DFT results

1. S hopping along the coincidence-site interface of Rh(111) with Si-terminated cubic 3C-SiC(111), 4:3 surface unit cells, twist angle 30°, in-plane strain in SiC of 0.7% and 0.7%: RPBE (remark: the same calculation in r2SCAN missed its lab check; an idealized interface) substitutional sulfur energy relative to the most stable sulfur state there 0.00 eV, E(S_Rh + V_Rh pair) − E(most stable S state there) 0.85 eV, relative energy of the S interstitial or interstitialcy, referenced to the most stable S state there 0.49 eV
2. ZrO2:Sn (Pca2₁, Sn on 6.25% of cation sites), film orientation (001), -2% biaxial strain, Zr30Sn2O64 simulation cell, one quasi-random structure: r2SCAN+rVV10 effective coordination number (ECN) of Sn 6.7, average bond length of Sn 2.108 angstrom, effective coordination number (ECN) of Zr 6.8, average bond length of Zr 2.131 angstrom, effective coordination number (ECN) of O 3.4, average bond length of O 2.128 angstrom